With r²SCAN, we obtain for a substitutional manganese dopant in cubic diamond (carbon) (charge state -1) a d(Mn–C) for the 4 closest C atoms of 1.75 Å and a radial force constant k_r between Mn and each of its 4 nearest C neighbours of 28.0 eV/Å².